Crystal	Space group	Functional	dE_g/dP (HSE06) [meV per GPa]	dE_g/d(ln V) (HSE06) [eV]
Rb2NaLiTe2	Pccm	HSE06, on r²SCAN+rVV10's cells	173	-3.35
Li₁₁P₂S₉Cl₃	No. 1	HSE06, on r²SCAN+rVV10's cells	16	-0.46